DFT results

PdZnP2 [Pca21] by r²SCAN -> net spin moment 0.0 μB per atom
Li2Mg4BiSbTe2 [Cm, No. 8] by r²SCAN+rVV10 -> B0 37 GPa
InMoO3 [Pnma], start: HSE06 by DFT (HSE06) -> HSE06 starting-point band gap for G0W0 0.70 eV
Na4B2O5 [C2/c, No. 15] by r²SCAN -> shear modulus G 29 GPa, Young's modulus E 74 GPa